First-principles data

According to PBE+D3(BJ), W₂Sn₂S₃Se₅ (P3m1) (P = 4 GPa) has a lattice parameter a of 3.378 Å, a cell parameter along the c axis of 23.91 Å, a density of 7.704 g cm⁻³, a mean distance to the closest neighbouring atom of 2.571 Å, a shortest W–neighbor distance in the first coordination shell of 2.455 Å and a first-shell W bond distance (max.) of 2.549 Å.